DFT results

formula  space group  case  theory  computed largest eigenvalue gap in the neighborhood of the Fermi level [eV]  computed electronic gap between occupied and empty levels [eV]
Ca3SbBr3  Pm-3m  Sn substituting for Sb, 1 in 4  HSE06 hybrid DFT  1.941  0.000